Calculated properties

Mg3ZnC4N8 in R-3m; evGW0@r2SCAN; calculated band gap 5.13 eV
Co4Cu in R-3m, #166; SevenNet-0 (machine-learned potential); lowest optical phonon at the zone centre (negative if imaginary) 47.63 cm⁻¹
Sc3Zn2In in P4/mmm, #123; HSE06; calculated band gap 0.00 eV
FeAl6 in Cmcm, #63, Sn on the Al site (site 1 of 3), 1 of 24 replaced; r2SCAN; substitution energy 1.28 eV
TlHF2, (100) film, about 9 Å thick (on the ordered crystal's own axes), with Br for the outermost F; r2SCAN; electron affinity 4.67 eV
CaPd4In2, thin (100)-oriented layer, ca. 8 Å thick, in the ordered crystal's own setting; EV93; work function 3.70 eV
Y3InS in Cmcm; PBEsol; lowest optical phonon at the zone centre (negative if imaginary) 67.69 cm⁻¹
Pb2FeTaO6 in I4/m, #87; r2SCAN (remark: not the ground state; doubtful); mean electron effective mass 0.97 m_e
Pd3Sn in I4/mmm, #139, (100) face, thickness t = 6.1 Å; SOGGA; density of states within about 0.2 eV of the Fermi level 0.444 states/eV per atom
LaYAuZn in P4mm, #99; r2SCAN; density of states within about 0.2 eV of the Fermi level 0.756 states/eV per atom; mean Fermi velocity 3.514 10⁵ m/s
CrFe4Rh in F-43m, #216, neutral antisite Fe on the Rh sublattice, 24 atoms per supercell, pure elements as reference; HSE06 (remark: doubtful: it includes the strain energy of another functional's geometry); formation energy -0.73 eV
chalcopyrite ZnSiAs2 in I-42d; r2SCAN; lattice constant a 5.607 Å; lattice constant c 10.93 Å; vs experiment: a = 5.611 Å (chalcopyrite, 298 K)
MnFePtAl3 in I4/mmm, #139; PBEsol; formation energy -0.52 eV/atom
MgCd5Se2Te4 in P3m1, #156, neutral Se-site vacancy (site 2 of 2), simulation box of 36 atoms; HSE06; calculated widest gap near the Fermi level 1.521 eV; calculated gap between filled and empty levels 1.521 eV
HfZrS3Se in C2/m, #12, ultrathin sheet, 3L; rVV10; mean electron effective mass 0.40 m_e
BaHfAs2 in R-3m, #166; mBEEF (remark: doubtful: it includes the strain energy of another functional's geometry); formation energy -1.16 eV/atom
Sr3In4Ga2 in C2/m; r2SCAN; formation energy -0.54 eV/atom
Cd4GeSiO8 in P2/m, #10, neutral O-site vacancy (next to 1 Si), simulation box of 28 atoms; PBEsol; calculated gap between filled and empty levels 0.000 eV
In2NAs in P1; HSE06; calculated gap between filled and empty levels 0.000 eV
Y6CuSe3S2 in C2/m, #12, (010) face, thickness t = 5.9 Å; PBEsol; density of states within about 0.2 eV of the Fermi level 0.623 states/eV per atom
Zr4AuAs in P4/mcc, #124; PBEsol; density of states within about 0.4 eV of the Fermi level 0.790 states/eV per atom
IrPTe in Pbca, #61, (001) face, thickness t = 18.3 Å; PBEsol; electron affinity 4.40 eV
ZrMnIn3 in P2/m, #10; AM05 (remark: not the ground state; doubtful: it includes the strain energy of another functional's geometry); energy of mixing from Mn2In3 and Zr2In3 in the P4/m structure -1.763 meV/atom
Ni3AgSn2Bi in Cm, (010) surface, 6.3 Å film; HISS (remark: doubtful: it includes the strain energy of another functional's geometry); surface energy 0.97 J/m2